Calculated properties

formula	space group	system	functional	result
NbRu5Al4 (110) surface	P4/mmm	6.4 Å film	HSEsol+SOC	computed bandgap energy 0.00 eV
HfWZn4	F-43m	neutral W-on-Hf antisite, 24-atom cell	AM05	N(E) within ~0.4 eV of E_F 0.452 states/eV per atom